Simulation summary

Compound & Space group & Case & Functional & Remark & Result \\
\hline
L12 HfIr$_3$ & - & - & WC & - & density of states N(E) averaged over approximately E$_F$ ± 0.4 eV 0.703 states/eV per atom \\
Sn6C5Ge & P3m1 & - & r2SCAN & - & density of states N(E) averaged over approximately E$_F$ ± 0.4 eV 0.121 states/eV per atom \\
TiNiCd & P$\bar{6}$2m, #189 & Au substituting for Ni (next to 3 Cd, 2 Ni and 6 Ti), Au doping level: 16.7% & r2SCAN & - & density of states N(E) averaged over approximately E$_F$ ± 0.4 eV 0.871 states/eV per atom \\
Mg$_3$Pt$_2$Al & Fd$\bar{3}$m, #227 & Fe substituting for Pt, 1 out of 8 & PBEsol & - & density of states N(E) averaged over approximately E$_F$ ± 0.4 eV 0.406 states/eV per atom; near-E$_F$ spin polarization -6.14 %; M$_{tot}$ per cell 1.505 Bohr magnetons; maximum local spin moment 1.915 Bohr magnetons \\
Rh$_2$CoNiTi$_3$Al & Amm2, #38 & - & LDA & - & density of states N(E) averaged over approximately E$_F$ ± 0.4 eV 1.093 states/eV per atom; near-E$_F$ spin polarization 1.85 % \\
CoPt$_2$Si$_6$ & Immm, #71 & - & WC & - & density of states N(E) averaged over approximately E$_F$ ± 0.4 eV 0.179 states/eV per atom \\
ZrTi$_3$N$_4$ & Cmmm, #65 & - & rSCAN & - & density of states N(E) averaged over approximately E$_F$ ± 0.4 eV 0.413 states/eV per atom \\
Zr$_2$Ti$_3$N$_5$ & I4/mmm, #139 & - & LDA & - & density of states N(E) averaged over approximately E$_F$ ± 0.4 eV 0.406 states/eV per atom \\
NiS & P-3m1 & neutral Ni vacancy, 36-atom cell & PBEsol & - & density of states N(E) averaged over approximately E$_F$ ± 0.4 eV 0.753 states/eV per atom \\
TaNbAl$_6$ & C2/m, #12 & Hg substituting for Al (next to 8 Al, 1 Nb and 3 Ta), 1 out of 18 & RPBE & - & density of states N(E) averaged over approximately E$_F$ ± 0.4 eV 0.218 states/eV per atom \\
TiV$_3$Al$_2$C$_2$ & P3m1, #156 & neutral antisite Al on the vanadium sublattice (site 1 of 3), cell size N$_{atoms}$ = 32 & optB88-vdW & - & density of states N(E) averaged over approximately E$_F$ ± 0.4 eV 0.503 states/eV per atom \\
Zr4AlPb & P-6m2 & - & PBEsol & - & density of states N(E) averaged over approximately E$_F$ ± 0.4 eV 0.770 states/eV per atom \\
B2 MoW & - & - & RPBE & - & density of states N(E) averaged over approximately E$_F$ ± 0.4 eV 0.523 states/eV per atom \\
SnGeCSi$_5$ & P1, #1 & neutral Si vacancy defect (site 4 of 5), cell size N$_{atoms}$ = 32 & PBEsol & - & density of states N(E) averaged over approximately E$_F$ ± 0.4 eV 0.194 states/eV per atom \\
TiGeSi & Imm2, #44 & Al substituting for Ge, Al doping level: 11.1% & r²SCAN+rVV10 & - & density of states N(E) averaged over approximately E$_F$ ± 0.4 eV 0.486 states/eV per atom \\
Si6CGe5 & P3m1 & neutral Si vacancy (site 3 of 6), 36-atom cell & LDA & - & density of states N(E) averaged over approximately E$_F$ ± 0.4 eV 0.201 states/eV per atom \\
corundum-type Ti2O3 & R-3c & neutral O vacancy, 40-atom cell & PBE & - & density of states N(E) averaged over approximately E$_F$ ± 0.4 eV 0.536 states/eV per atom \\
MoAl$_5$ & R$\bar{3}$c, #167 & - & PBEsol & - & density of states N(E) averaged over approximately E$_F$ ± 0.4 eV 0.249 states/eV per atom \\
HfTa$_3$O$_8$ & Pmmm, #47 & - & r2SCAN & - & density of states N(E) averaged over approximately E$_F$ ± 0.4 eV 0.355 states/eV per atom \\
Hf$_4$C$_3$N & Pm$\bar{3}$m, #221 & - & PW91 & - & density of states N(E) averaged over approximately E$_F$ ± 0.4 eV 0.194 states/eV per atom \\
ZrTa$_4$C$_5$ & I4/m, #87 & - & PBE & - & density of states N(E) averaged over approximately E$_F$ ± 0.4 eV 0.294 states/eV per atom \\
Pt$_2$Ni$_2$SiGe$_3$ & Pm, #6 & Pb substituting for Pt (next to 5 Ge, 4 Ni and 1 Si), 1 out of 8 & r²SCAN+rVV10 & - & density of states N(E) averaged over approximately E$_F$ ± 0.4 eV 0.377 states/eV per atom \\
MgSnAs$_2$ & R3m, #160 & - & PBE & doubtful: the average over energy may be far from the value at the Fermi level itself, and can even change the other way & density of states N(E) averaged over approximately E$_F$ ± 0.4 eV 0.129 states/eV per atom \\
HfZr$_5$N$_6$ & C2/m, #12 & C substituting for N (next to 6 Zr), C doping level: 8.33% & r2SCAN & - & density of states N(E) averaged over approximately E$_F$ ± 0.4 eV 0.306 states/eV per atom \\
Co$_2$NiSi$_6$ & P$\bar{3}$m1, #164 & neutral antisite Co on the Ni sublattice, cell size N$_{atoms}$ = 36 & LDA & doubtful & density of states N(E) averaged over approximately E$_F$ ± 0.4 eV 0.253 states/eV per atom \\
Ta$_2$W$_2$Mo & I4mm, #107 & biaxially strained by +3% in the (001) plane & PBE & - & density of states N(E) averaged over approximately E$_F$ ± 0.4 eV 0.586 states/eV per atom \\
NbSnS$_3$Se & P3m1, #156 & Cl substituting for S (site 1 of 3), Cl doping level: 16.7% & rev-vdW-DF2 & - & density of states N(E) averaged over approximately E$_F$ ± 0.4 eV 0.419 states/eV per atom \\
TaCrMoC$_3$ & P3m1, #156 & biaxially strained by +1% in the (0001) plane & PBE & - & density of states N(E) averaged over approximately E$_F$ ± 0.4 eV 0.507 states/eV per atom; near-E$_F$ spin polarization 9.46 %; maximum local spin moment 1.603 Bohr magnetons \\
ZrTiN$_2$ & R$\bar{3}$m, #166 & neutral N vacancy defect, cell size N$_{atoms}$ = 28 & LDA & - & density of states N(E) averaged over approximately E$_F$ ± 0.4 eV 0.405 states/eV per atom \\
TiNbAl6 & Cmmm & neutral Nb-on-Ti antisite, 48-atom cell & PBEsol & - & density of states N(E) averaged over approximately E$_F$ ± 0.4 eV 0.310 states/eV per atom \\
CSi$_3$ & R3m, #160 & P substituting for Si (next to 1 C), 1 out of 21 & LDA & - & density of states N(E) averaged over approximately E$_F$ ± 0.4 eV 0.204 states/eV per atom \\
Ni8GeSi3 & Pm & neutral Ni vacancy (site 6 of 8), 24-atom cell & PBEsol & - & density of states N(E) averaged over approximately E$_F$ ± 0.4 eV 0.451 states/eV per atom \\